Simulation summary

Pt2NiAg (R-3m), (11-20) surface, 8.2 Å film by PBEsol → magnetization M 0.3 μB per atom
In5GaAs4Sb2 (Pmm2, no. 25), neutral In vacancy (VIn) (site 4 of 5), 24-atom supercell, elemental reference states by PBEsol+D3(BJ) (remark: doubtful: it includes the strain energy of another functional's geometry) → formation enthalpy 2.6 eV
In3Se3S (R-3m) by PET-MAD-S 1.6 (machine-learned potential) → mean atomic volume 27 A^3/atom
Pt2Cu(100) (Pnma, no. 62), slab thickness = 7.6 Å by r²SCAN → surface formation energy 2.1 J/m²
HfRhPtIn(100) (I-4m2, no. 119), slab thickness = 6.3 Å by HSEsol+SOC → average DOS within approximately ±0.2 eV of the Fermi level 0.624 states/eV per atom
NbPtAu(001) (Cmcm, no. 63), slab thickness = 6.9 Å by LDA → average DOS within approximately ±0.2 eV of the Fermi level 1.260 states/eV per atom
Mn2Fe3Co4Ni3 (Cm), neutral Ni-on-Fe antisite (next to 5 Co, 6 Fe and 1 Ni), 36-atom cell, from the pure elements by r²SCAN (remark: doubtful: it includes the strain energy of another functional's geometry) → formation enthalpy -0.6 eV
VNi3RuSi3 (I2_12_12_1, no. 24) by PBEsol → ρ 7.416 g/cc, mean nearest-neighbour distance 2.396 angstrom, lattice parameter a 5.394 angstrom, b 5.401 angstrom, c lattice constant 12.68 angstrom, Ru–neighbour distance averaged over the 14 closest atoms 2.654 angstrom
MgPb2S2Se(11-20) (P-3m1, no. 164), slab thickness = 8.1 Å by HSE06 → conduction band minimum below the vacuum level 3.0 eV
Hf4ZrCN4 (I4mm, no. 107), As on the N site (AsN) (site 1 of 4), sublattice concentration 1/20 by SevenNet-0 (machine-learned potential) → substitutional energy 4.6 eV
K2ZnGe2O6 (C2221), Al substituting for Zn, 1 in 4 by HSE06 → theoretical largest eigenvalue gap in the neighborhood of the Fermi level 4.542 eV, theoretical HOMO-LUMO gap 0.000 eV
CaFePN (P4/nmm) by r2SCAN-L → average DOS within approximately ±0.4 eV of the Fermi level 0.384 states/eV per atom
La6InPb2 (P-62m, no. 189) by r²SCAN → average DOS within approximately ±0.4 eV of the Fermi level 1.293 states/eV per atom
ordered Cs0.2Rb0.8F (C2/m, no. 12), neutral F vacancy (VF) (next to 1 Cs and 5 Rb), 30-atom supercell, elemental reference states by r2SCAN+D3(BJ) → formation enthalpy 6.5 eV
RhPdAs (P4/nmm, no. 129) by HISS → average DOS within approximately ±0.2 eV of the Fermi level 0.118 states/eV per atom
HfZrN (P3m1, no. 156), O on the N site (ON), sublattice concentration 1/9 by WC → average DOS within approximately ±0.4 eV of the Fermi level 0.732 states/eV per atom
Co2In3 (P-3m1) by PET-OMat-S (machine-learned potential) → mean atomic volume 18 A^3/atom
HoNi4Au (F-43m, no. 216), Lu on the Ho site (LuHo), sublattice concentration 1/4 by SevenNet-0 (machine-learned potential) → substitutional energy -0.1 eV
MgSn3PbSe5 (Cm) by PBEsol → mean atomic volume 26 A^3/atom
CaBi2O4(001) (C2/m, no. 12), slab thickness = 12.2 Å by HSE06 → theoretical band gap 3.2 eV
CoRuP2 (P21/m) by PBEsol → B_0 226 GPa
Zr2Rh3Si (R-3m), neutral Rh-on-Si antisite, 24-atom cell by PBEsol → average DOS within approximately ±0.4 eV of the Fermi level 0.704 states/eV per atom
bismuth manganese trioxide(001) (Pnma, no. 62), slab thickness = 5.4 Å by PBEsol+DMFT → largest lasting magnetic moment of any d shell in the paramagnetic regime 3.896 μ_B, largest instantaneous d-shell moment m_inst 3.979 μ_B
Ru2Rh3CoAl6 (I4/mmm, no. 139), neutral Ru-on-Rh antisite (RuRh) (site 2 of 2), 24-atom supercell, elemental reference states by PBEsol → formation enthalpy 0.9 eV
Ag4BiSb (F-43m, no. 216), neutral interstitial N atom (N_i), supercell of 24 atoms by r²SCAN → average DOS within approximately ±0.4 eV of the Fermi level 0.332 states/eV per atom
cubic Laves phase TaCr2 by OFR2 → average DOS within approximately ±0.4 eV of the Fermi level 1.007 states/eV per atom
BaAu3Si (C2/m, no. 12), neutral Au vacancy (VAu) (8-fold site), 30-atom supercell, elemental reference states by PBEsol → formation enthalpy 0.6 eV
Na2MnSiSe4 (P-4), neutral Mn vacancy (site 2 of 2), 32-atom cell, from the pure elements by MS1 (remark: doubtful: it includes the strain energy of another functional's geometry) → formation enthalpy 2.6 eV
Pd2Te3(10-11) (R-3c, no. 167), slab thickness = 5.8 Å by MGGAC → average DOS within approximately ±0.2 eV of the Fermi level 0.589 states/eV per atom
HfCl2Br2 (P2/c), Bi substituting for Hf, 1 in 6 by optB88-vdW (remark: doubtful: the moment doesn't fit the electron count, so bands are partly filled on this k-mesh) → net magnetic moment of the simulation cell (spin only) 0.614 μ_B, largest single-site spin moment (m_max) 0.111 μ_B
TiSnSSe3, neutral Sn-on-Se antisite (SnSe) (site 4 of 6) in a sheet, supercell of 36 atoms by HSE12s (remark: doubtful) → electron work function 5.3 eV
Sc2Fe3Cu (P6_3/mmc, no. 194) by PBEsol → polycrystalline transverse sound velocity 2.972 km s⁻¹, Debye temperature from elastic constants 414.1 K